{"formula": "Hf8C3N2", "sg": "C2/m", "case": "neutral Hf vacancy (next to 2 C and 1 N), 26-atom cell, from the pure elements", "xc": "GGA-PBEsol", "formation energy [eV]": 4.07}
{"formula": "HfMnAu4", "sg": "P4/mmm", "xc": "MS-B86bl", "remark": "doubtful: it includes the strain energy of another functional's geometry", "E_form [eV atom⁻¹]": -0.48}
{"formula": "Li3ScB2O6", "sg": "P21/c", "case": "F substituting for O (site 3 of 3), 1 in 24", "xc": "r²SCAN+D3(BJ)", "total spin magnetic moment of the cell [μB]": 1, "largest local spin magnetic moment μ_spin [μB]": 0.355}
{"formula": "LaGa6", "sg": "P4/nbm", "case": "(101) surface, 9.4 Å film", "xc": "r²SCAN", "work function Φ [eV]": 4.27}
{"formula": "SrMg5In2", "sg": "Immm", "xc": "BEEF-vdW", "mean density of states in a window of roughly ±0.4 eV centred on E_F [states/eV per atom]": 0.408}
{"formula": "rhombohedral In4GaAlN6", "sg": "R3", "case": "carbon substituting for nitrogen (next to 4 In), 1 in 12", "xc": "HSE", "remark": "doubtful: a hybrid seldom loses a moment, so this one has probably kept a false state from its start", "theoretical widest gap in the density of states around E_F [eV]": 0.967, "theoretical energy separation between the highest filled and lowest empty states [eV]": 0.000, "total spin magnetic moment of the cell [μB]": 0.000, "largest local spin magnetic moment μ_spin [μB]": 0.000}
{"formula": "orthorhombic LaPdIn4", "sg": "Cmcm", "case": "(110) slab, 13.2 Å film", "xc": "GGA-PBEsol", "mean density of states in a window of roughly ±0.2 eV centred on E_F [states/eV per atom]": 0.432}
{"formula": "monoclinic CdZn2STe2", "sg": "Cm", "xc": "Stillinger-Weber (force field)", "volume [Å3/atom]": 27.2}
{"formula": "monoclinic Ga2AlAsSb2", "sg": "Pm", "case": "indium substituting for gallium (site 1 of 4), 1 in 8", "xc": "r²SCAN+D3(BJ)-ATM", "theoretical widest gap in the density of states around E_F [eV]": 0.219, "theoretical energy separation between the highest filled and lowest empty states [eV]": 0.219}
{"formula": "monoclinic Ga5AlAs5Sb", "sg": "Pm", "case": "lead substituting for aluminum, 1 in 4", "xc": "MACE-MPA-0 (machine-learned potential)", "energy of substitution [eV]": 1.44}
{"formula": "tetragonal La2Pd3AuAs4", "sg": "P-4m2", "case": "neutral palladium monovacancy (5-fold site), 30-atom cell, from the pure elements", "xc": "GGA-PBEsol", "formation energy [eV]": 1.31}
{"formula": "tetragonal BaSrW2O8", "sg": "I-4m2", "case": "(100) slab, 3.9 Å film", "xc": "r²SCAN", "γ_surf [J/m2]": 0.36}
{"formula": "rhombohedral Hg2SiGeO6", "sg": "R-3", "xc": "MACE-MPA-0 (machine-learned potential)", "B_0 [GPa]": 179}
{"formula": "WC-type MoN", "sg": "P-6m2", "case": "sodium substituting for molybdenum, 1 in 27", "xc": "PET-OMat-S (machine-learned potential)", "energy of substitution [eV]": -0.41}
{"formula": "trigonal Sn2SSe3", "sg": "P3m1", "case": "indium substituting for tin (site 1 of 4), 1 in 12", "xc": "HSE06+D3(BJ)", "theoretical energy separation between the highest filled and lowest empty states [eV]": 0.000}
{"formula": "rhombohedral Sc8CS4", "sg": "R-3m", "xc": "GGA-PBEsol", "E_form [eV atom⁻¹]": -1.39}
{"formula": "tetragonal HfTi2N3", "sg": "P4/nmm", "xc": "OFR2", "mean density of states in a window of roughly ±0.4 eV centred on E_F [states/eV per atom]": 0.394}
{"formula": "rhombohedral SrNiH6", "sg": "R-3m", "case": "(11-20) slab, 11.6 Å film", "xc": "GGA-PBEsol", "ionization energy [eV]": 5.33}
{"formula": "HfTeSe4", "case": "freestanding sheet", "xc": "GGA-PBEsol", "theoretical widest gap in the density of states around E_F [eV]": 1.085, "theoretical energy separation between the highest filled and lowest empty states [eV]": 1.085}
{"formula": "tetragonal Sr4SbP2", "sg": "I-42d", "case": "indium substituting for antimony, 1 in 4", "xc": "r²SCAN", "mean density of states in a window of roughly ±0.4 eV centred on E_F [states/eV per atom]": 0.305}
{"formula": "hexagonal Mn", "sg": "P63/mmc", "case": "neutral manganese self-interstitial, 36-atom cell, from the pure elements", "xc": "GGA-PBEsol", "remark": "doubtful: the cell, or its vacuum, may be too small for this result", "formation energy [eV]": 4.21}
{"formula": "orthorhombic MnAu2Sn6", "sg": "Immm", "xc": "PBEsol+DMFT", "largest long-lived d-shell local moment in the paramagnetic state [μB]": 3.217, "max. d-shell μ_inst [μB]": 3.417}
{"formula": "CdHgZn2S4", "sg": "Pm", "case": "neutral Cd-on-Zn antisite (site 2 of 2), 32-atom cell", "xc": "HSE", "theoretical widest gap in the density of states around E_F [eV]": 1.828, "theoretical energy separation between the highest filled and lowest empty states [eV]": 1.828}
{"formula": "trigonal Sr3Fe2SnO9", "sg": "P-3", "case": "neutral iron monovacancy, 45-atom cell", "xc": "HISS", "total spin magnetic moment of the cell [μB]": 16, "largest local spin magnetic moment μ_spin [μB]": 3.530}
{"formula": "monoclinic Al4Ta2C5", "sg": "C2/m", "case": "neutral carbon monovacancy (next to 3 Al and 3 Ta), 33-atom cell", "xc": "r²SCAN", "mean density of states in a window of roughly ±0.4 eV centred on E_F [states/eV per atom]": 0.135}
{"formula": "InClBr2", "sg": "C2", "case": "sheet, 1 layer", "xc": "HSE06+D3", "ionization energy [eV]": 8.34}
{"formula": "orthorhombic ScIr2Ga7", "sg": "Fmmm", "case": "mercury substituting for gallium (4-fold site), 1 in 21", "xc": "vdW-DF2", "mean density of states in a window of roughly ±0.4 eV centred on E_F [states/eV per atom]": 0.437}
{"formula": "monoclinic TiHf5NbC7", "sg": "Cm", "case": "neutral hafnium monovacancy (site 5 of 5), 42-atom cell", "xc": "HSE", "mean density of states in a window of roughly ±0.4 eV centred on E_F [states/eV per atom]": 0.280}
{"formula": "tetragonal Au5Ag", "sg": "P4/mmm", "case": "copper substituting for silver, 1 in 4", "xc": "optPBE-vdW", "mean density of states in a window of roughly ±0.4 eV centred on E_F [states/eV per atom]": 0.299}
{"formula": "HfCo4Ge6", "sg": "I-42m", "case": "Sb substituting for Ge (site 1 of 2), 1 in 18", "xc": "PET-OMat-S (machine-learned potential)", "energy of substitution [eV]": 0.92}
{"formula": "hexagonal TiAuAl", "sg": "P-6m2", "case": "(11-20) slab, 8.7 Å film", "xc": "MS-B86bl", "remark": "doubtful: it includes the strain energy of another functional's geometry", "γ_surf [J/m2]": 1.75}
{"formula": "Sc2Hf2N3", "sg": "C2/m", "case": "(001) surface, 10.8 Å film", "xc": "LDA", "remark": "doubtful: it includes the strain energy of another functional's geometry", "γ_surf [J/m2]": 2.15}